Computed values

Co2FeAl (P4/mmm) | r²SCAN | mean interband ε2 from 800 to 2500 nm 25
NbCuZnIn (Pmmm) | r²SCAN | mean interband ε2 from 800 to 2500 nm 20
Sc4AgIn3 (P4/mmm, #123) | r²SCAN | mean interband ε2 from 800 to 2500 nm 32
Pd2Zn (Pnma, #62) | r²SCAN | mean interband ε2 from 800 to 2500 nm 39
Sr3Zn4Ge4 (Immm, #71) | r²SCAN | mean interband ε2 from 800 to 2500 nm 12
AuAlTe (C2/m, #12) | r²SCAN+rVV10 | mean interband ε2 from 800 to 2500 nm 9.1
ZrAlB4 (P6/mmm, #191) | r²SCAN | mean interband ε2 from 800 to 2500 nm 14
LaPtP (I4_1md, #109) | r²SCAN | mean interband ε2 from 800 to 2500 nm 15
ScRh2Si (I4/mmm) | r²SCAN | mean interband ε2 from 800 to 2500 nm 12
InZrTe (P4/nmm, #129) | r²SCAN | mean interband ε2 from 800 to 2500 nm 16
Ba2CuAuP2 (P-6m2) | r²SCAN+rVV10 | mean interband ε2 from 800 to 2500 nm 4.4
AuMo6Se6 (C2/m, #12) | r²SCAN+rVV10 | mean interband ε2 from 800 to 2500 nm 4.6